- WC-type MoN [P$\bar{6}$m2]: PET-MAD-S 1.6 (machine-learned potential) (remark: doubtful: it includes the strain energy of another functional's geometry) total energy with respect to the NiAs structure type 74.74 meV/atom
- Ti$_{3}$MoSi$_{4}$ [Pmmm], ε$_{biax}$ = -2.25% in the (010) plane: DFT-PBEsol a-axis length 3.413 Å, b lattice parameter 4.433 Å, c 7.343 Å, density 5.259 g/cm^3, avg. NN distance r$_{NN}$ 2.503 Å, shortest Si–X distance (X in the first shell) 2.494 Å